First-principles data

Within optPBE-vdW, a neutral phosphorus monovacancy (next to 1 Nb and 5 Ta) in Nb1 P6 Ta4 W1 (space group Imm2) (36-atom host supercell) is found to have a density of states N(E) averaged over approximately E_F ± 0.4 eV of 0.363 states/eV per atom.
Within r2SCAN, nickel on the palladium site in Ge2 La2 Pd1 (space group C2/m) (1 out of 6) is found to have a unit cell dimension a of 11.14 angstrom, a b-axis lattice constant of 4.403 angstrom, a c of 11.31 angstrom, an average bond length at the dopant site (3 nearest neighbors) of 2.463 angstrom and a change in cell volume per atom of -0.824 %.
Within GAM, hafnium diantimonide (HfSb₂) (space group I4/mcm) is found to have a density of states N(E) averaged over approximately E_F ± 0.4 eV of 0.419 states/eV per atom.
Within rMS-RPBEl, Au4 Pd3 Y1 (space group C2/m) is found to have a density of states N(E) averaged over approximately E_F ± 0.4 eV of 0.497 states/eV per atom.
Within PBEsol, arsenic on the silicon site (site 2 of 2) in Al9 Fe1 Mg3 Si5 (space group P31m) (1 out of 15) is found to have a density of states N(E) averaged over approximately E_F ± 0.4 eV of 0.263 states/eV per atom.
TiSn3S6Se2 (space group P3m1) was studied in r2SCAN+D3(BJ), where its unit cell dimension a equals 3.648 angstrom and its c equals 23.93 angstrom.
Within PBEsol, a neutral silicon monovacancy (site 3 of 7) in C1 Si11 (space group Pmm2) (48-atom supercell, Si-rich conditions) is found to have an E_form of 2.6 eV.
the Cs2 I6 Po1(111) surface (space group Fm3̄m) (13.5 Å thick layer) was studied in LAK, where its theoretical minimum direct band gap equals 2.225 eV.
Within LDA, Ba1 Ca1 Co1 O6 W1 (space group F4̄3m) (remark: doubtful: it includes the strain energy of another functional's geometry) is found to have an E_mix (ref. Ba₂CoWO₆ and Ca₂CoWO₆, both Fm3̄m) of 16.63 meV atom⁻¹.
Within HSE06, Sc4Ir2In (space group R-3m) is found to have a density of states N(E) averaged over approximately E_F ± 0.4 eV of 0.394 states/eV per atom.
Cr3 Fe2 Ir4 (space group Immm) was studied in MACE-MPA-0 (machine-learned potential) (remark: not the ground state), where its elastic Debye temperature θ_D equals 430.5 K.
A neutral cadmium monovacancy (site 1 of 6) in Cd6 Hg1 S3 Te4 (space group R3m) (42-atom host supercell) was studied in PBEsol, where its theoretical ε(lowest unoccupied) − ε(highest occupied) equals 0.000 eV.